Simulation summary

- alpha-gallium nitride, H(i)-V(N) complex, total magnetic moment 0 μB for q = +2 and 1 μB for q = +1: DD-r2SCAN + one-dimensional multiphonon theory with HSE06 coupling (remark: one charge is never the lowest (negative U); one vibration describes it poorly; from an extrapolated curve; near or past the s-wave limit, so it only shows fast capture; such values missed their lab check badly, and real capture can be far faster) σn(T = 300 K) for direct multiphonon capture of an electron at a defect of charge +2 1.2e-12 cm²
- c-silicon, In(Si)-Au(Si) complex, total magnetic moment 1 μB for q = +1 and 2 μB for q = 0: HSE06 + one-dimensional multiphonon theory (remark: the spin is unsure; from an extrapolated curve; other routes probably dominate; such values missed their lab check badly, and real capture can be far faster) direct multiphonon hole capture cross-section at room temperature, charge state 0 1.4e-15 cm², direct multiphonon hole capture cross-section at 150 K, charge state 0 1.9e-16 cm², direct multiphonon hole capture cross-section at 450 K, charge state 0 3.9e-15 cm², hole capture coefficient Cp at room temperature by direct multiphonon capture, initial charge state 0 2.2e-08 cm³/s, activation energy of the hole capture cross section near 300 K for charge state 0 0.07 eV
- beta-Si3N4 (P63/m), interstitial Fe, net spin 2 μB at charge 0 and 3 μB at charge -1, in a metastable form at charge 0: HSE06 + one-dimensional multiphonon theory (remark: a lower electronic state was found; from an extrapolated curve; other routes probably dominate; depends on where the coupling is taken; such values missed their lab check badly, and real capture can be far faster) direct multiphonon hole capture cross-section at room temperature, charge state -1 8e-19 cm², direct multiphonon hole capture cross-section at 150 K, charge state -1 4.6e-19 cm², direct multiphonon hole capture cross-section at 450 K, charge state -1 2.2e-18 cm², hole capture coefficient Cp at room temperature by direct multiphonon capture, initial charge state -1 9.3e-12 cm³/s, activation energy of the hole capture cross section near 300 K for charge state -1 0.05 eV
- 4H-silicon carbide, V(C)-V(C) complex, C(h) and C(k) sites, total magnetization 0 μ_B (q = +2) and 1 μ_B (q = +1): r2SCAN + one-dimensional multiphonon theory with HSE06 coupling (remark: such values missed their lab check badly, and real capture can be far faster) direct multiphonon hole capture cross-section at room temperature, charge state +1 5.5e-18 cm²
- monoclinic HfO2 (P21/c), Re on Hf's site, net spin 2 μB at charge +1 and 3 μB at charge 0: DD-r2SCAN + one-dimensional multiphonon theory with HSE06 coupling (remark: a lower electronic state was found; other routes probably dominate; depends on where the coupling is taken; such values missed their lab check badly, and real capture can be far faster) σn(T = 300 K) for direct multiphonon capture of an electron at a defect of charge +1 2.9e-19 cm²
- monoclinic IGZO (P2/m, #10), point defect V(Zn), cation-ordered structure, total magnetic moment 1 μB for q = +1 and 0 μB for q = 0: HSE06 + one-dimensional multiphonon theory (remark: one charge is never the lowest (negative U); the carrier changes its orbital on the way; from an extrapolated curve; such values missed their lab check badly, and real capture can be far faster) direct multiphonon hole capture cross-section at room temperature, charge state 0 1.6e-14 cm², direct multiphonon hole capture cross-section at 150 K, charge state 0 2.6e-14 cm², direct multiphonon hole capture cross-section at 450 K, charge state 0 1.1e-14 cm², hole capture coefficient Cp at room temperature by direct multiphonon capture, initial charge state 0 1.3e-07 cm³/s, activation energy of the hole capture cross section near 300 K for charge state 0 -0.02 eV
- diamond-cubic Ge (Fd-3m), Pt on Ge's site, net spin 1 μB at charge +1 and 0 μB at charge 0: r2SCAN + one-dimensional multiphonon theory with HSE06 coupling (remark: the spin is unsure; such values missed their lab check badly, and real capture can be far faster) direct multiphonon hole capture cross-section at room temperature, charge state 0 1.9e-14 cm²
- tetragonal hafnium silicate (I4_1/amd, #141), point defect P(Si), total magnetic moment 0 μB for q = +1 and 1 μB for q = 0: HISS + one-dimensional multiphonon theory with HSE06 coupling (remark: one charge is never the lowest (negative U); the carrier changes its orbital on the way; from an extrapolated curve; other routes probably dominate; such values missed their lab check badly, and real capture can be far faster) σn(T = 300 K) for direct multiphonon capture of an electron at a defect of charge +1 5.3e-21 cm²